| formula | system | method | remark | result |
|---|---|---|---|---|
| amorphous mixed oxide of indium, gallium and zinc in the atomic proportions 1:4:1 | O atom (bonded to 1 In, 1 Ga and 1 Zn at 1.82 to 2.12 Å), quenched, defect-free, sample ID 8 | r2SCAN | such values missed their lab check; a learned potential made the glass | oxygen-17 quadrupolar coupling C_Q 5.22 MHz; quadrupole asymmetry parameter η 0.41 |
| amorphous In-Zn oxide (In:Zn = 2:1) | O atom (bonded to 1 In and 2 Zn; 3.68 Å from the defect) at interstitial H (charge -1; as a hydroxyl; nearest metals In at 2.4 Å, In at 2.5 Å, In at 2.6 Å, Zn at 2.6 Å and In at 2.9 Å) | HSE06 on r²SCAN geometries | such values missed their lab check; a learned potential made the glass; the structure isn't a minimum in HSE06; it may ionize in a larger cell; metals trap two of the electrons, and in HSE06 such forms are almost never as stable as charge +1; includes a lasting rearrangement of the glass | oxygen-17 quadrupolar coupling C_Q 5.89 MHz |
| amorphous Ga-Zn-O with Ga:Zn = 2:1 | O atom (bonded to 2 Ga and 1 Zn at 1.83 to 1.95 Å) (the higher in coupling of 2 such), quenched, defect-free, sample ID 5 | HSE06 on r²SCAN geometries | such values missed their lab check; a learned potential made the glass | oxygen-17 quadrupolar coupling C_Q 5.57 MHz |
| amorphous mixed oxide of indium, gallium and zinc in the atomic proportions 3:2:1 | O atom (bonded to 1 In, 2 Ga and 1 Zn; 3.92 Å from the defect) at interstitial H (charge -1; as a hydroxyl; nearest metals In at 2.6 Å, Zn at 2.6 Å, In at 2.7 Å, Ga at 2.8 Å and Ga at 3.0 Å) | r2SCAN | such values missed their lab check; a learned potential made the glass; it may ionize in a larger cell; metals trap two of the electrons, and in HSE06 such forms are almost never as stable as charge +1 | oxygen-17 quadrupolar coupling C_Q -2.55 MHz; quadrupole asymmetry parameter η 0.50 |
| amorphous Ga-Zn oxide (Ga:Zn = 1:1) | O atom (bonded to 1 Ga and 2 Zn; 3.80 Å from the defect) at interstitial H (charge +1; as a hydroxyl; nearest metals Zn at 2.4 Å, Zn at 2.4 Å, Zn at 2.6 Å, Ga at 2.7 Å and Zn at 2.7 Å) | r2SCAN | such values missed their lab check; a learned potential made the glass; includes a lasting rearrangement of the glass | oxygen-17 quadrupolar coupling C_Q 4.74 MHz; quadrupole asymmetry parameter η 0.38 |
| amorphous In-Ga-O with In:Ga = 3:1 | O atom (bonded to 2 In and 2 Ga at 1.94 to 2.37 Å), quenched, defect-free, sample ID 8 | HSE06 on r²SCAN geometries | such values missed their lab check; a learned potential made the glass | oxygen-17 quadrupolar coupling C_Q -3.40 MHz |
| amorphous mixed oxide of indium, gallium and zinc in the atomic proportions 2:3:1 | O atom (bonded to 2 In and 1 Ga at 1.83 to 2.21 Å), quenched, defect-free, sample ID 3 | HSE06 on r²SCAN geometries | such values missed their lab check; a learned potential made the glass | oxygen-17 quadrupolar coupling C_Q -4.20 MHz |
| amorphous In-Ga-Zn oxide (In:Ga:Zn = 2:1:2) | O atom (bonded to 2 In and 1 Zn at 1.92 to 2.10 Å), defect-free, quenched sample 5 | r2SCAN | such values missed their lab check; a learned potential made the glass | oxygen-17 quadrupolar coupling C_Q 5.27 MHz; quadrupole asymmetry parameter η 0.86 |
| amorphous In-Zn-O with In:Zn = 1:5 | O atom (bonded to 4 Zn; 3.59 Å from the defect) at interstitial H (charge +1; as a hydroxyl; nearest metals Zn at 2.4 Å, Zn at 2.6 Å, Zn at 2.6 Å, Zn at 2.8 Å and Zn at 2.9 Å) | r2SCAN | such values missed their lab check; a learned potential made the glass; includes a lasting rearrangement of the glass | oxygen-17 quadrupolar coupling C_Q -2.04 MHz; quadrupole asymmetry parameter η 0.65 |
| amorphous In-Ga-O with In:Ga = 2:1 | O atom (bonded to 1 In and 2 Ga at 1.83 to 2.15 Å), quenched, defect-free, sample ID 5 | HSE06 on r²SCAN geometries | such values missed their lab check; a learned potential made the glass; the sign means little, as η is near 1 | oxygen-17 quadrupolar coupling C_Q -4.31 MHz |
| amorphous Ga-Zn-O with Ga:Zn = 5:1 | O atom (bonded to 1 Ga and 2 Zn; 3.83 Å from the defect) at an O vacancy with two H 2.7 and 4.2 Å away (charge +2; as one H on metal and a hydroxyl; the missing O was bonded to 3 Ga; the metals nearest to the vacant site are Ga at 2.0 Å, Ga at 2.1 Å, Ga at 2.4 Å, Ga at 2.8 Å and Ga at 3.4 Å) | r2SCAN | such values missed their lab check; a learned potential made the glass | oxygen-17 quadrupolar coupling C_Q 4.69 MHz; quadrupole asymmetry parameter η 0.73 |
| amorphous In-Ga-O with In:Ga = 1:2 | O atom (bonded to 1 In and 2 Ga; 2.91 Å from the defect) at interstitial H (charge +1; as a hydroxyl; nearest metals Ga at 2.3 Å, Ga at 2.5 Å, Ga at 2.6 Å, In at 2.8 Å and In at 2.9 Å) | r2SCAN | such values missed their lab check; a learned potential made the glass | oxygen-17 quadrupolar coupling C_Q 5.97 MHz; quadrupole asymmetry parameter η 0.27 |